Calculated properties

r2SCAN with independent particles and HSE06's gap, where absorption reaches 1 per μm run on T2-MgAl2C2 [P-3m1], gap: HSE06, wavelength: 589, thickness: 500 (remark: by direct transitions alone, 1.34 eV above the indirect gap) finished: optical absorption edge taken at α = 1 μm⁻¹ = 3.84 eV
r2SCAN with independent particles and HSE06's gap, where absorption reaches 1 per μm run on Be2N3Ta [P-3m1] (remark: by direct transitions alone, 0.91 eV above the indirect gap) finished: optical absorption edge taken at α = 1 μm⁻¹ = 2.45 eV
r2SCAN+rVV10 with independent particles and HSE06's gap, where absorption reaches 1 per μm run on RbGeI3 (rubidium germanium triiodide) [R3c] finished: optical absorption edge taken at α = 1 μm⁻¹ = 1.41 eV
r2SCAN with independent particles and rev-vdW-DF2's gap, where absorption reaches 1 per μm run on Cd3MgSe4 [P-43m] finished: optical absorption edge taken at α = 1 μm⁻¹ = 0.98 eV
r2SCAN+rVV10 with independent particles and HSE06's gap, where absorption reaches 1 per μm run on RbZnSb [P63/mmc] finished: optical absorption edge taken at α = 1 μm⁻¹ = 1.29 eV
r2SCAN+rVV10 with independent particles and HSE06's gap, where absorption reaches 1 per μm run on F6O11Tc4 [P-1] (remark: 0.38 eV above the gap) finished: optical absorption edge taken at α = 1 μm⁻¹ = 3.46 eV
r2SCAN+rVV10 with independent particles and HSE06's gap, where absorption reaches 1 per μm run on Cl3I2Nb [P21], gap: HSE06, wavelength: 589, thickness: 500 (remark: by direct transitions alone, 0.10 eV above the indirect gap) finished: optical absorption edge taken at α = 1 μm⁻¹ = 2.46 eV
r2SCAN+rVV10 with independent particles and HSE06's gap, where absorption reaches 1 per μm run on Br2GaOSc [Cmcm] (remark: by direct transitions alone, 0.27 eV above the indirect gap) finished: optical absorption edge taken at α = 1 μm⁻¹ = 3.70 eV
r2SCAN with independent particles and G0W0's gap, where absorption reaches 1 per μm run on NbO(PO4) (niobium oxide phosphate) [Imm2] (remark: by direct transitions alone, 0.20 eV above the indirect gap) finished: optical absorption edge taken at α = 1 μm⁻¹ = 5.60 eV
r2SCAN+rVV10 with independent particles and HSE06's gap, where absorption reaches 1 per μm run on Mo3S4Se2 [P-62m] (remark: 0.34 eV above the gap) finished: optical absorption edge taken at α = 1 μm⁻¹ = 2.13 eV
r2SCAN+rVV10 with independent particles and HSE06's gap, where absorption reaches 1 per μm run on LaOBr3 [P21] (remark: 0.43 eV above the gap) finished: optical absorption edge taken at α = 1 μm⁻¹ = 3.21 eV
an independent-particle absorption spectrum (r2SCAN, shifted to HSE06's gap) run on Cs2F5OV [Cm] (remark: by direct transitions alone, 0.07 eV above the indirect gap) finished: optical absorption edge taken at α = 1 μm⁻¹ = 4.96 eV